Ir(111), with a quarter layer of O in fcc hollows (2×2), surface O atom (bonded to 3 Ir, and to Al of the adsorbate; 0.1 Å above the adsorbate-free surface's top heavy atom) beside intact adsorbed AlEt3, coverage 0.98 per nm² / r²SCAN+rVV10 (remark: at best metastable, as a reacted form is lower) / d(O–Ir) 2.10 Å / O–Al bond length to the adsorbate 1.86 Å